First-principles data

When MgRuRhSb (P4/nmm) (element: Sb) is calculated with PBEsol, harmonic, the Sb RMS thermal displacement per Cartesian direction at 298 K from PBEsol is 0.060 Å.
When half-Heusler ScPtSb (F-43m) (element: Sb) is calculated with PBEsol, harmonic, the Sb RMS thermal displacement per Cartesian direction at 298 K from PBEsol is 0.068 Å.